First-principles data

DFT-r2SCAN gives tetragonal Rh4Sr2Ge3Sb in P-4m2 a Drude plasma frequency of 3.55 eV, a Fermi velocity vF (rms) of 4.46 ×10⁵ m/s, a ρλ of 18.9 ×10⁻¹⁶ Ω m², a minimum plasma frequency of 2.05 eV, an ωp,max of 4.10 eV and a ρλ product along the best axis of 14.0 ×10⁻¹⁶ Ω m².

DFT-r2SCAN predicts that tetragonal CuPd2W in P4/mmm has a Drude plasma frequency of 6.05 eV, a Fermi velocity vF (rms) of 6.58 ×10⁵ m/s, a ρλ of 9.61 ×10⁻¹⁶ Ω m², a minimum plasma frequency of 5.61 eV, an ωp,max of 6.25 eV and a ρλ product along the best axis of 9.01 ×10⁻¹⁶ Ω m².

DFT-r2SCAN gives tetragonal InZn4Ag3Sr2 in P-4m2 a Drude plasma frequency of 5.06 eV, a Fermi velocity vF (rms) of 6.42 ×10⁵ m/s, a ρλ of 13.6 ×10⁻¹⁶ Ω m², a minimum plasma frequency of 4.12 eV, an ωp,max of 5.47 eV and a ρλ product along the best axis of 11.5 ×10⁻¹⁶ Ω m².

DFT-r2SCAN predicts that trigonal Ni2MgCaGe2 in P-3m1 has a Drude plasma frequency of 5.01 eV, a Fermi velocity vF (rms) of 6.06 ×10⁵ m/s, a ρλ of 12.3 ×10⁻¹⁶ Ω m², a minimum plasma frequency of 2.44 eV, an ωp,max of 5.89 eV and a ρλ product along the best axis of 9.14 ×10⁻¹⁶ Ω m².

DFT-r2SCAN gives VFe2 in I4/mmm a Drude plasma frequency of 4.59 eV, a Fermi velocity vF (rms) of 4.95 ×10⁵ m/s, a ρλ of 12.7 ×10⁻¹⁶ Ω m², a minimum plasma frequency of 4.17 eV, an ωp,max of 4.78 eV and a ρλ product along the best axis of 12.0 ×10⁻¹⁶ Ω m².

DFT-r2SCAN predicts that orthorhombic AgCu6 in Immm has a Drude plasma frequency of 8.46 eV, a Fermi velocity vF (rms) of 10.9 ×10⁵ m/s, a ρλ of 7.66 ×10⁻¹⁶ Ω m², a minimum plasma frequency of 8.27 eV, an ωp,max of 8.73 eV and a ρλ product along the best axis of 7.33 ×10⁻¹⁶ Ω m².

DFT-r2SCAN predicts that Ni5Al in C2/m has a Drude plasma frequency of 5.01 eV, a Fermi velocity vF (rms) of 3.54 ×10⁵ m/s, a ρλ of 8.89 ×10⁻¹⁶ Ω m², a minimum plasma frequency of 4.74 eV, an ωp,max of 5.33 eV and a ρλ product along the best axis of 8.41 ×10⁻¹⁶ Ω m².

r2SCAN+rVV10 gives tetragonal InNiTe2 in I-42d a Drude plasma frequency of 2.59 eV, a Fermi velocity vF (rms) of 3.73 ×10⁵ m/s, a ρλ of 30.0 ×10⁻¹⁶ Ω m², a minimum plasma frequency of 2.48 eV, an ωp,max of 2.78 eV and a ρλ product along the best axis of 26.5 ×10⁻¹⁶ Ω m².

r2SCAN+rVV10 gives cubic La4SeS3 in Pm-3m a Drude plasma frequency of 5.57 eV, a Fermi velocity vF (rms) of 7.10 ×10⁵ m/s and a ρλ of 11.9 ×10⁻¹⁶ Ω m².

r2SCAN+rVV10 predicts that orthorhombic TiZrTe3 in Cmc21 has a Drude plasma frequency of 0.88 eV, a Fermi velocity vF (rms) of 2.09 ×10⁵ m/s, a ρλ of 148 ×10⁻¹⁶ Ω m², a minimum plasma frequency of 0.65 eV, an ωp,max of 1.21 eV and a ρλ product along the best axis of 90.2 ×10⁻¹⁶ Ω m².

DFT-r2SCAN gives LaRhPd4 in Cmmm a Drude plasma frequency of 4.65 eV, a Fermi velocity vF (rms) of 4.46 ×10⁵ m/s, a ρλ of 11.0 ×10⁻¹⁶ Ω m², a minimum plasma frequency of 3.68 eV, an ωp,max of 5.34 eV and a ρλ product along the best axis of 8.27 ×10⁻¹⁶ Ω m².

DFT-r2SCAN gives V3Co4Zn in P4/mmm a Drude plasma frequency of 2.06 eV, a Fermi velocity vF (rms) of 1.69 ×10⁵ m/s, a ρλ of 22.3 ×10⁻¹⁶ Ω m², a minimum plasma frequency of 2.05 eV, an ωp,max of 2.08 eV and a ρλ product along the best axis of 19.7 ×10⁻¹⁶ Ω m².